Computed values

We ran PW91 on the (110) surface of Ta (space group Im-3m) (16.4 Å film) and found that its density of electronic states g(E) within roughly 0.2 eV on either side of the Fermi level is 1.322 states/eV per atom.

When orthorhombic Zr4CN (space group Cmmm) is calculated with GGA-PBEsol, the density of electronic states g(E) within roughly 0.2 eV on either side of the Fermi level is 0.633 states/eV per atom, the Hill-averaged shear modulus G_H is 92.09 GPa and the isotropic Young's modulus in the Voigt–Reuss–Hill (VRH) scheme is 235.3 GPa.

When a (0001)-oriented film of Li5In4 (roughly 9 Å in thickness, a {111} face of the cubic parent, outermost lithium substituted with cadmium) is calculated with DFT-LDA (remark: doubtful), the density of electronic states g(E) within roughly 0.2 eV on either side of the Fermi level is 0.235 states/eV per atom.

We ran GGA-PBEsol on the tetragonal Zr2PdZn (110) surface (space group P4/mmm) (4.8 Å thin film) and found that its density of electronic states g(E) within roughly 0.2 eV on either side of the Fermi level is 1.518 states/eV per atom.